Computed values

With RPBE//rev-vdW-DF2, we obtain for the reaction Al(C2H5)(MeCp)* → Al(C2H5)* + (MeCp)* on Al/Sc-terminated Al3Sc(111) an intrinsic activation energy of the surface step, from the adsorbed reactant of 0.05 eV. With RPBE//rev-vdW-DF2, we obtain for detachment of the C(CHCH3)CHCHCHCH ring from Ru(cyclo[C(CHCH3)CHCHCHCH])* on Ru(0001), with both the ring and Ru remaining adsorbed (remark: the barrier may be too low, as DFT didn't follow the whole path) an intrinsic activation energy of the surface step, from the adsorbed reactant of 0.45 eV. Calculations on Mo(PF3)2* dissociation to Mo(PF3)* + PF3* on Si-terminated MoSi2(112) (tetragonal phase) with optB88-vdW//rev-vdW-DF2 (remark: the same calculation in rev-vdW-DF2 missed its lab check) yield an intrinsic activation energy of the surface step, from the adsorbed reactant of 1.37 eV. Calculations on *Rh(CH2CHCCH2) → *Rh + *CH2CHCCH2 on Rh(111) with RPBE//rev-vdW-DF2 (remark: the saddle has no imaginary mode on a rigid slab) yield an intrinsic activation energy of the surface step, from the adsorbed reactant of 0.33 eV. Calculations on the reaction cyclo[C(CH2CH3)CH2CH2CHCH]* → EtCpH* + H* on Ni/Si-terminated NiSi(010) (axes b < a < c) (EtCpH: 1-ethylcyclopentadiene) with RPBE//rev-vdW-DF2 yield an intrinsic activation energy of the surface step, from the adsorbed reactant of 0.70 eV. With RPBE//rev-vdW-DF2, we obtain for the SiBr(a) → Br(a) + Si(a) dissociation step on the W(110) facet (remark: the saddle is mainly another motion than the bond's breaking) an intrinsic activation energy of the surface step, from the adsorbed reactant of 0.41 eV. With rev-vdW-DF2, we obtain for the conversion of surface-bound SiI3OC(CH3)(CHC(CH3)(O)) to surface-bound SiI2OC(CH3)(CHC(CH3)(O)) plus one I adatom on the silicon-terminated (011) face of PtSi (b the shortest axis, c the longest) (remark: this method missed its lab check; a lower, chelated state may have been missed; the barrier may be too low, as DFT didn't follow the whole path) an intrinsic activation energy of the surface step, from the adsorbed reactant of 0.06 eV. Calculations on the H-elimination step cyclo[CH2CH2CH2CH2CH2CH]* → cyclo[CH2CH2CH2CH2CHCH]* + H* on an Mo(110) slab with rev-vdW-DF2 (remark: this method missed its lab check) yield an intrinsic activation energy of the surface step, from the adsorbed reactant of 0.21 eV. Calculations on MoO2N* → MoON* + O* on the Mo/N-terminated β-Mo2N(001) surface with rev-vdW-DF2 (remark: this method missed its lab check) yield an intrinsic activation energy of the surface step, from the adsorbed reactant of 1.13 eV. Calculations on dissociation of adsorbed Ti(CH3)Cl2 into Ti(CH3)Cl* and Cl* on Si-terminated C54 TiSi2(111) with r²SCAN+rVV10//rev-vdW-DF2 (remark: the same calculation in rev-vdW-DF2 missed its lab check; a pose that displaces a surface atom is lower) yield an intrinsic activation energy of the surface step, from the adsorbed reactant of 0.33 eV. With optB88-vdW//rev-vdW-DF2, we obtain for the reaction C2H4* → 2 CH2* on Si-terminated NiSi2(111) (remark: the same calculation in rev-vdW-DF2 missed its lab check; the barrier may be too low, as DFT didn't follow the whole path) an intrinsic activation energy of the surface step, from the adsorbed reactant of 1.69 eV and an apparent activation barrier, referenced to the gas-phase reactant of 0.55 eV. With RPBE//rev-vdW-DF2, we obtain for the reaction Cu(dmap)2* → Cu(dmap)* + dmap* on Al-terminated θ-CuAl2(001) precovered with 3.8 CH3 per nm² (1.83 nm² cell, dmap: 1-dimethylamino-2-propoxide) (remark: the surface itself rearranges; the layer rearranges into a higher form than its reference, and a lower one may exist; the saddle has no imaginary mode on a rigid slab; the search may have missed a lower arrangement of the layer) an intrinsic activation energy of the surface step, from the adsorbed reactant of 0.03 eV.